First-principles data

HSE06 gives RbMn3O8 [C2/m] a size of the largest magnetic moment inside any manganese atomic sphere of 2.70 Bohr magnetons.
r²SCAN predicts that AlNi₆Ta [No. 194] has a 450 nm reflectance of 61 %, a 550 nm reflectance of 61 %, a 633 nm reflectance of 61 % and a 650 nm reflectance of 61 %.
r²SCAN predicts that AgSc₅ [No. 8] has an average QTAIM atomic volume of Sc of 19.9 Å³ and an average QTAIM atomic volume of Ag of 33.5 Å³.
r2SCAN+rVV10 gives Br₆CsGePm [No. 149] (remark: 4f levels left out) an energy above the convex hull of 70 meV/atom and a D_calc of 3.82 g/cm³.